compound, symmetry, functional, remark, formation energy from the elements [eV/atom]
CuBaSiGe2, "I4mm, No. 107", PET-OMat-S (machine-learned potential), -, -0.3
Al2BaAs2, "R-3m, No. 166", MS0, doubtful: it includes the strain energy of another functional's geometry, -0.8
ZrTa2Si2C5, "P3m1, No. 156", HSE, -, 0.0
Ga2Al3P2Bi3, "R3m, No. 160", r²SCAN, -, -0.2
ordered K0.5Li0.5NbO3, "R3m, No. 160", GGA-PBEsol, -, -2.6
TaMg4PN6, "Cm, No. 8", RPA@r²SCAN, -, -1.1
BaGeP2S8, C2/m, GGA-PBEsol, -, -0.5
In2Se, "P-3m1, No. 164", r²SCAN, -, -0.4
BaBO3, "P1, No. 1", SCAN+rVV10, -, -2.7
cubic Hf3N4, "I-43d, No. 220", GGA-PBEsol, -, -1.7
InCdPSe, "R3m, No. 160", PBEsol+D3, doubtful: it includes the strain energy of another functional's geometry, -0.4
In7PAs6, "R3m, No. 160", DFT-LDA, doubtful: it includes the strain energy of another functional's geometry, -0.2